Calculated properties

[HSE06+D3] HfSnSSe3 [P3m1], at 2 GPa: V/N = 23.5 Å³/atom